First-principles data

PBE0-D3(BJ) on r2SCAN+rVV10 geometries gives the reaction Al-O + H2S → Al-SH + H-O of one molecule with one Al-O bond in LaAlO3 in non-crystalline form (one site chosen for a low-lying TS, bond length 1.73 Å, attacked Al neighbors: 4 O, leaving O neighbors: 2 Al + 1 La, angles to the bond: 114°, 138°) (remark: a learned potential made the glass; the attacked bond doesn't fully break) a computed HOMO–LUMO gap of the transition-state cell at Γ of 6.05 eV and a computed Eg (supercell, Γ, product state) of 5.71 eV.

PBEsol on HSE06 geometries gives a vacancy of Ga next to interstitial H in zinc-blende GaP in F-43m (charge -1, spin 1/2, about Cs symmetry, nucleus: P with 4 Ga at 2.36 to 2.38 Å, 3.82 Å from the atom with the most spin, mean of 2 alike) a ∫(ρ↑ − ρ↓) dV over the atom's Voronoi cell of 0.043 electrons.

harmonic transition-state theory on r2SCAN+rVV10//rev-vdW-DF2 gives the reaction ScCp3* → ScCp2* + (Cp)* on Al/Sc-terminated Al3Sc(111) precovered with 6.9 CH3 per nm² (A = 2.03 nm²) (remark: the same calculation in rev-vdW-DF2 missed its lab check on clean surfaces' barriers; the surface itself rearranges; the layer rearranges into a higher form than its reference, and a lower one may exist; only an estimate, as no saddle converged; may be too fast, as any rise to the separated fragments isn't counted) a log10 k_fwd (s⁻¹) at 200 °C of 2.2, a log10 k_fwd (s⁻¹) at 300 °C of 3.8 and a log10 k_fwd (s⁻¹) at 400 °C of 5.0.

HSE06 on r2SCAN geometries predicts that an O atom (bonded to 3 In; 2.53 Å from the defect) at interstitial H (charge -1; as H on metal; nearest metals In at 1.7 Å, In at 2.0 Å, In at 3.1 Å, In at 3.5 Å and Ga at 3.7 Å) in amorphous phase of In-Ga-Zn-O with 10:1:1 cation stoichiometry (remark: such values missed their lab check; a learned potential made the glass; usually not the lowest form at this charge) has a ¹⁷O quadrupole coupling C_Q (eQV_zz/h) of 3.74 MHz.